At the harmonic transition-state theory on optB88-vdW//rev-vdW-DF2 level, the reaction AlH(Cp)* → AlH* + (Cp)* on Al-terminated NiAl(100) (remark: the same calculation in rev-vdW-DF2 missed its lab check on barriers; the barrier may be far too high, as the path may not begin at the reactant's lowest pose; no saddle, as the path falls straight to the products) shows a lg(k_rev/s⁻¹) at 300 °C, site-normalised, unit coverages of 1.9.
According to harmonic transition-state theory on optB88-vdW//rev-vdW-DF2, SiH4* dissociation into SiH3* + H* on the Ir(111) surface at an acac coverage of 1.9 nm⁻² (1.61 nm² cell, acac: acetylacetonate) (remark: the same calculation in rev-vdW-DF2 missed its lab check on clean surfaces' barriers; a bond is so stretched that an adsorbate may be little more than its pieces; the path may rise further; only an estimate, as no saddle converged) has a lg(k_rev/s⁻¹) at 300 °C, site-normalised, unit coverages of -5.9.
According to harmonic transition-state theory on r2SCAN+rVV10//rev-vdW-DF2, the elementary step N2O* → NO* + N* over Mo(110) in the presence of 1.7 adsorbed PhEt molecules per nm² (1.75 nm² cell, PhEt: ethylbenzene) (remark: the same calculation in rev-vdW-DF2 missed its lab check on clean surfaces' barriers; the search may have missed a lower arrangement of the layer) has a lg(k_rev/s⁻¹) at 300 °C, site-normalised, unit coverages of -12.4 and a log10 of the reactive uptake coefficient at 300 °C, excluding site blocking by the layer of 0.0.
According to harmonic transition-state theory on r2SCAN+rVV10//rev-vdW-DF2, the reaction Ru(CH3NC(CH3)NCH2)(Me-amd)(CO)2* → Ru(Me-amd)(CO)2* + CH3NC(CH3)NCH2* on Ru(0001) (Me-amd: N,N'-dimethylacetamidinate) (remark: the same calculation in rev-vdW-DF2 missed its lab check on barriers; a ligand is bound by another atom than usual; the barrier may be far too high, as the path may not begin at the reactant's lowest pose; no saddle, as the path falls straight to the products) has a lg(k_rev/s⁻¹) at 300 °C, site-normalised, unit coverages of 4.1.
According to harmonic transition-state theory on optB88-vdW//rev-vdW-DF2, the reaction Rh(cod)(Cp)* + O* → Rh(cyclo[CCH2CH2CHCHCH2CH2CH])(Cp)* + OH* on Rh(100) (cod: 1,5-cyclooctadiene) (remark: the same calculation in rev-vdW-DF2 missed its lab check on barriers; an adsorbate's ring lies on the surface, and has nearly left its metal) has a lg(k_rev/s⁻¹) at 300 °C, site-normalised, unit coverages of -15.5.